## orthorhombic BaIn$_{2}$Te$_{4}$ [Cccm], temperature: 300
Boltzmann equation in PET-MAD, on a structure that the potential relaxed and DFT didn't results
share of the lattice thermal conductivity that is tunnelling between modes at 300 K by the Boltzmann equation in a learned potential: 6 %
share of the heat-carrying phonons' scattering that is by four-phonon collisions at 300 K by the Boltzmann equation in a learned potential: 9 %
free path beyond which half of the heat is carried at 300 K by the Boltzmann equation in a learned potential: 22.8 nm

## As3 Cu2 Li4 Sm1 [No. 160], temperature: 300
Boltzmann equation in PET-OMat, on a structure that the potential relaxed and DFT didn't results
share of the lattice thermal conductivity that is tunnelling between modes at 300 K by the Boltzmann equation in a learned potential: 5 %
share of the heat-carrying phonons' scattering that is by four-phonon collisions at 300 K by the Boltzmann equation in a learned potential: 13 %
free path beyond which half of the heat is carried at 300 K by the Boltzmann equation in a learned potential: 18.0 nm

## ZrIrAs [F-43m], temperature: 300
Boltzmann equation in PET-MAD, on a structure that the potential relaxed and DFT didn't results
share of the lattice thermal conductivity that is tunnelling between modes at 300 K by the Boltzmann equation in a learned potential: 1 %
share of the heat-carrying phonons' scattering that is by four-phonon collisions at 300 K by the Boltzmann equation in a learned potential: 2 %
free path beyond which half of the heat is carried at 300 K by the Boltzmann equation in a learned potential: 50.9 nm

## ZnAc2SnO6 [P21/c], temperature: 300
Boltzmann equation in PET-MAD, on a structure that the potential relaxed and DFT didn't results
share of the lattice thermal conductivity that is tunnelling between modes at 300 K by the Boltzmann equation in a learned potential: 24 %
share of the heat-carrying phonons' scattering that is by four-phonon collisions at 300 K by the Boltzmann equation in a learned potential: 8 %
free path beyond which half of the heat is carried at 300 K by the Boltzmann equation in a learned potential: 14.4 nm